Simulation summary

Task: estimate the r2SCAN+SOC result for a bismuth substitutional on antimony (next to 3 Pt and 1 Sb) in Pt3IrSb8 in R-3 (doped with 12.5% bismuth) (remark: doubtful).
Answer: DOS within ~0.4 eV of E_F 0.384 states/eV per atom